Calculated properties

| Formula | Symmetry | Case | Functional | Remark | Result |
|---|---|---|---|---|---|
| L21 TmAg2In | - | (110) facet, d_slab = 9.7 Å | PBEsol | doubtful | spin polarisation near the Fermi level -79.61 % |
| Ti5Co3Al2 | P4/mmm | (110) facet, d_slab = 8.1 Å | PBEsol | - | spin polarisation near the Fermi level 0.61 %; largest spin moment on one atom 0.059 μB |
| Mn2Au3Al | P4mm | (110) facet, d_slab = 7.1 Å | r2SCAN | doubtful | spin polarisation near the Fermi level -12.04 % |
| TaCo3 | I4/mmm | Pd_Co defect (site 3 of 3), 1/24 substitution | r2SCAN | - | spin polarisation near the Fermi level -64.56 %; largest spin moment on one atom 1.272 μB |
| MgVF6 | R-3 | Cl_F defect, 1/24 substitution | r2SCAN | - | spin polarisation near the Fermi level 99.92 %; net spin moment of the cell 4 μB; largest spin moment on one atom 0.845 μB |
| CePd2Si2 | - | slab model of the (100) surface, thickness ~8 Å, Ca replacing the outermost Ce atoms | r2SCAN | doubtful | spin polarisation near the Fermi level 18.68 %; largest spin moment on one atom 0.751 μB |
| Sc2Co3Al | R-3m | Cd_Al defect, 1/4 substitution | HISS | - | spin polarisation near the Fermi level -1.25 %; net spin moment of the cell 17.34 μB; largest spin moment on one atom 1.967 μB |
| Ca5Ir3S6O6 | P-62m | - | HSE06 | - | spin polarisation near the Fermi level -35.04 %; largest spin moment on one atom 0.524 μB |
| Fe3CoP4 | Pm | Mn_Co defect, 1/4 substitution | r2SCAN | doubtful: the average over energy may be far from the value at the Fermi level itself, and can even change the other way | spin polarisation near the Fermi level -19.97 % |
| Pd4Ni | I4/mmm | (101) facet, d_slab = 8.1 Å | r2SCAN | - | spin polarisation near the Fermi level -61.58 % |
| FeCo5Ni2 | I4/mmm | (100) facet, d_slab = 3.5 Å | WC | doubtful | spin polarisation near the Fermi level -80.12 % |
| FePt3Ni4 | Immm | (010) facet, d_slab = 5.6 Å | HSE06 | doubtful | spin polarisation near the Fermi level -5.89 % |
| Y3Co2Ni | P4/mmm | (110) facet, d_slab = 4.7 Å | PBEsol | - | spin polarisation near the Fermi level -23.21 %; largest spin moment on one atom 0.592 μB |
| Fe2Hf3Si4 | C2/m | Fe_Si⁰ defect (next to 1 Fe and 2 Si), 36 atoms/cell | HSE06 | - | spin polarisation near the Fermi level -14.06 %; largest spin moment on one atom 2.538 μB |
| SmOF | R-3m | - | r2SCAN | - | spin polarisation near the Fermi level 100 %; largest spin moment on one atom 4.946 μB |
| Sr3LaFe4O12 | Im-3m | La_Sr⁰ defect, 40 atoms/cell | HSE06 | doubtful | spin polarisation near the Fermi level 99.98 % |
| VRu | - | (110) film, about 13 Å thick, with Cu for the outermost Ru | PBEsol | - | spin polarisation near the Fermi level -2.70 %; largest spin moment on one atom 1.183 μB |
| fcc Ir | Fm-3m | Co substituting for Ir, 3.7% Co | PBEsol | - | spin polarisation near the Fermi level 2.71 % |
| GdCd3 | P6_3/mmc | (10-10) facet, d_slab = 11.4 Å | r2SCAN | - | spin polarisation near the Fermi level 4.94 %; largest spin moment on one atom 7.026 μB |
| MnPt2Ni9 | P-3m1 | (0001) surface, 6.2 Å film | r2SCAN | doubtful | spin polarisation near the Fermi level -55.75 % |
| MnFe3N4 | I-42m | Cr_Mn defect, 1/4 substitution | r2SCAN | - | spin polarisation near the Fermi level -3.51 % |
| YMn2PN | Cmcm | (100) facet, d_slab = 3.6 Å | LDA | - | spin polarisation near the Fermi level -39.65 %; largest spin moment on one atom 4.136 μB |
| SrCoGe2 | R-3m | (11-20) facet, d_slab = 6.0 Å | PBEsol | doubtful | spin polarisation near the Fermi level -24.95 %; largest spin moment on one atom 0.535 μB |
| Cr2Rh3 | I4/mmm | neutral Cr-on-Rh antisite (next to 4 Cr and 8 Rh), 25-atom cell | r2SCAN | - | spin polarisation near the Fermi level 22.65 %; net spin moment of the cell 24.4 μB; largest spin moment on one atom 2.560 μB |